reaction (CH3)3CNH2* → (CH3)3CNH* + H* on Mo(110) with 1.1 toluene per nm² preadsorbed, lateral cell area: 1.75 nm²; harmonic transition-state theory on optB88-vdW//rev-vdW-DF2 (remark: the same calculation in rev-vdW-DF2 missed its lab check on clean surfaces' barriers; any barrier to entering the layer is left out; may be too fast, as any rise to the separated fragments isn't counted); log10 of the reaction probability per collision from the gas (300 °C, if the layer doesn't block it) 0.0
CH3CH(CH3)OH* dissociation to CH3C(CH3)OH* and H* on the Ru(0001) surface at a Cp precoverage of 1.9 nm⁻², lateral cell area: 1.59 nm²; harmonic transition-state theory on r2SCAN+rVV10//rev-vdW-DF2 (remark: the same calculation in rev-vdW-DF2 missed its lab check on clean surfaces' barriers; any barrier to entering the layer is left out; may be too fast, as any rise to the separated fragments isn't counted); log10 of the reaction probability per collision from the gas (300 °C, if the layer doesn't block it) -4.2